First-principles data

## rock salt indium arsenide in Fm-3m, No. 225, (100) face, InAs-terminated, with InAs beneath
r²SCAN results
tensile surface stress averaged over directions: 1.0 N/m

## Ta3Ga2 in P4/mbm, No. 127, (110) face, terminated by a half layer of Ta2Ga2, with Ga beneath
r²SCAN results
tensile surface stress averaged over directions: 3.0 N/m

## Ba8PdO2 in C2/m, (110) surface, ending in Ba over Ba and O
r²SCAN+rVV10 results
tensile surface stress averaged over directions: -0.1 N/m

## Sc5NiCu4 in P4/mmm, No. 123, (110) face, Sc5NiCu4-terminated, with Sc5NiCu4 beneath
r²SCAN results
tensile surface stress averaged over directions: 1.4 N/m

## Ta4NiP in P4/mcc, No. 124, (100) face, terminated by a half layer of P, with Ta beneath
r²SCAN results
tensile surface stress averaged over directions: 2.7 N/m

## ordered Mg0.2Hg0.4Cd0.4Se in I-4m2, No. 119, (100) face, MgHg2Cd2Se5-terminated, with MgHg2Cd2Se5 beneath
r²SCAN+rVV10 results
tensile surface stress averaged over directions: 0.3 N/m

## Co3Sn2 in Pnma, (001) surface, ending in Sn over 3 Co
r²SCAN results
tensile surface stress averaged over directions: 0.9 N/m

## DyCuW2O8 in P-1, No. 2, (001) face, terminated by a half layer of Cu, with O beneath
r²SCAN results
remark: 4f levels left out
tensile surface stress averaged over directions: -0.2 N/m

## alpha-NbPt3, (010) face, terminated by a half layer of Pt, with NbPt beneath
r²SCAN results
tensile surface stress averaged over directions: 2.1 N/m

## cerium formate in R3m, No. 160, (11-20) face, O-terminated, with H, C and O beneath
r²SCAN+U results
tensile surface stress averaged over directions: 0.2 N/m

## Ba4CoNbO8 in Cmmm, No. 65, (010) face, O-terminated, with Ba2O beneath
r²SCAN+U results
tensile surface stress averaged over directions: 1.3 N/m

## ZrCo2Si2 in I4/mmm, No. 139, (103) face, Co-terminated, with Si beneath
r²SCAN results
tensile surface stress averaged over directions: 0.4 N/m

## Fe2GeO4 in I41/a, (001) surface, ending in half a plane of Fe2O4 over Ge, Fe2O4 and Ge
r²SCAN+U results
tensile surface stress averaged over directions: 0.4 N/m

## HfNiGe in Pnma, No. 62, (001) face, Ni-terminated, with Ge beneath
r²SCAN results
tensile surface stress averaged over directions: 1.9 N/m

## Mn3B4 in Immm, (011) surface, ending in half a plane of Mn over Mn and B
r²SCAN results
tensile surface stress averaged over directions: 0.1 N/m

## ScB4 in P4/mbm, (100) surface, ending in ScB over B
r²SCAN results
tensile surface stress averaged over directions: 0.0 N/m

## Mg8Ir2Au in C2/m, No. 12, (010) face, Mg8Ir2Au-terminated, with Mg8Ir2Au beneath
r²SCAN results
tensile surface stress averaged over directions: 0.7 N/m

## Pd2AuBi in Fm-3m, No. 225, (111) face, terminated by a half layer of Bi, with Pd beneath
r²SCAN results
tensile surface stress averaged over directions: 2.4 N/m

## ytterbium oxyselenide in P-3m1, No. 164, (01-11) face, O-terminated, with Yb beneath
r²SCAN results
tensile surface stress averaged over directions: 1.8 N/m

## CaIrIn2Ga2 in Pmma, No. 51, (101) face, terminated by a half layer of Ga, with Ca beneath
r²SCAN results
tensile surface stress averaged over directions: 0.6 N/m

## TbRuB2 in Pnma, (100) surface, ending in Ru over 2 B
r²SCAN results
tensile surface stress averaged over directions: 0.3 N/m

## B2 TiRh in Pm-3m, (100) surface, ending in half a plane of Ti over Rh
r²SCAN results
tensile surface stress averaged over directions: 1.3 N/m

## Ca4YIn5 in P4/mmm, No. 123, (110) face, Ca4YIn5-terminated, with Ca4YIn5 beneath
r²SCAN results
tensile surface stress averaged over directions: 0.8 N/m

## VOs in Pm-3m, (111) surface, ending in half a plane of Os over V
r²SCAN results
tensile surface stress averaged over directions: 1.9 N/m

## magnesium silicide in Fm-3m, No. 225, (111) face, Mg-terminated, with Si beneath
r²SCAN results
tensile surface stress averaged over directions: 0.6 N/m

## CuAlCOCl4 in P-1, No. 2, (001) face, Cl-terminated, with Cl and CuAlCO beneath
r²SCAN+rVV10 results
tensile surface stress averaged over directions: 0.2 N/m

## ordered Mg0.5Zn1.5Ga in Immm, No. 71, (100) face, MgZn3Ga2-terminated, with MgZn3Ga2 beneath
r²SCAN results
tensile surface stress averaged over directions: 1.6 N/m

## SrPd2Al9 in I41/amd, No. 141, (101) face, terminated by a half layer of Pd, with 2 Al beneath
r²SCAN results
tensile surface stress averaged over directions: 1.3 N/m

## Y10In3Sn3 in P-62m, No. 189, (10-11) face, terminated by a half layer of YIn, with Y beneath
r²SCAN results
tensile surface stress averaged over directions: 0.3 N/m

## ordered BeTe0.5Se0.5 in P-4m2, No. 115, (110) face, terminated by a half layer of Be, with TeSe beneath
r²SCAN results
tensile surface stress averaged over directions: -0.5 N/m

## CoIn2 in P-1, No. 2, (11-1) face, In-terminated, with Co beneath
r²SCAN results
tensile surface stress averaged over directions: 1.2 N/m

## Bi5Cu4S10 in C2/m, No. 12, (010) face, Bi5Cu4S10-terminated, with Bi5Cu4S10 beneath
r²SCAN results
tensile surface stress averaged over directions: 0.3 N/m